Q: What does HSE06 hybrid DFT give for ilmenite-type CuVO3 [R-3]?
A: The calculated width of the largest electronic gap close to E_F is 1.459 eV and the calculated E_LUMO − E_HOMO is 1.459 eV.

Task: estimate the PBEsol+DMFT result for a neutral Hf interstitial in Hf6PdAs2 [P31m] (27-atom cell).
Answer: maximum dynamically screened moment of a d shell in the paramagnetic state 0.030 μB and largest instantaneous d-shell moment m_inst 0.899 μB

Q: What does DFT (PBEsol) give for Ca2PtGe2 [C2/m, monoclinic]?
A: The density of states N(E) averaged over approximately E_F ± 0.4 eV is 0.424 states/eV per atom.

Task: estimate the PET-OMat-S (machine-learned potential) result for MgIr2Sn2 [P-3m1, trigonal].
Answer: VRH shear modulus G 51.63 GPa, polycrystalline Young's modulus (Hill) 135.2 GPa, elastic constant C11 172.2 GPa, elastic constant C12 80.66 GPa, elastic constant C13 81.89 GPa and elastic constant C33 241.7 GPa

Task: estimate the r2SCAN meta-GGA result for Ge6Si5C [Cm].
Answer: average distance between each Ge atom and its closest neighbour 2.240 angstrom

Task: estimate the r2SCAN meta-GGA result for In6P4SbAs [C222, orthorhombic].
Answer: heat of formation -0.3 eV/atom

Task: estimate the rSCAN result for ScBiGa4Al2N8 [Pm, monoclinic].
Answer: m_h* (harmonic average over directions) 0.815 mₑ

Task: estimate the WC result for the (100) surface of BaScSi [P4/nmm, tetragonal] (film thickness 9.5 Å).
Answer: calculated band gap 0.0 eV